{"formula": "LiMgCdAlTe4", "sg": "I-4", "xc": "HSE06+D3", "calculated band gap [eV]": 2.73}
{"formula": "triclinic SnIn7CAs7S32", "sg": "P1", "xc": "r2SCAN+rVV10", "incompressibility [GPa]": 24}
{"formula": "monoclinic IrNiCa2O6", "sg": "P21/c", "xc": "r2SCAN+U", "incompressibility [GPa]": 156}
{"formula": "rhombohedral Zn3CuBa4Si19", "sg": "R3c", "case": "(11-20) face", "xc": "r²SCAN", "surface energy per unit area [J/m²]": 0.93}
{"formula": "pyrochlore samarium dititanate", "xc": "r²SCAN", "shear modulus [GPa]": 107, "tensile modulus [GPa]": 274}
{"formula": "triclinic ferrous molybdate (FeMoO4)", "sg": "P-1", "xc": "r2SCAN+U", "V/N [Å³ per atom]": 11.2}
{"formula": "Cu27Se16", "sg": "Pmm2", "xc": "r²SCAN", "V/N [Å³ per atom]": 16.9}
{"formula": "monoclinic ZrPaSrNaO6", "sg": "P21", "xc": "r²SCAN", "shear modulus [GPa]": 64, "tensile modulus [GPa]": 162}